formula; symmetry; case; method; remark; isotropic ¹⁷O HFCC [MHz]; anisotropic ¹⁷O hyperfine coupling constant b (A∥ = a + 2b) [MHz]
monoclinic hafnium(IV) oxide; P2_1/c, monoclinic; C-on-O substitution next to an interstitial Li atom, charge 0, spin 1/2, on the O site with 4 Hf at a mean 2.20 Å, about C1 symmetry, nucleus: O with 3 Hf at 2.07 to 2.17 Å and 1 Li at 2.08 Å, 2.79 Å from the atom with the most spin; r²SCAN on HSE06 geometries; in a test radical the isotropic part was over 25% off the all-electron value; -9.35; -3.41
alpha-aluminum(III) oxide; R-3c, rhombohedral; interstitial Co atom, charge 0, spin 1/2, about C1 symmetry, nucleus: O with 4 Al at 1.84 to 1.94 Å, 2.53 Å from the atom with the most spin; r²SCAN on HSE06 geometries; "this charge is never the stable one; in a test radical the isotropic part was over 25% off the all-electron value"; 46.7; 3.20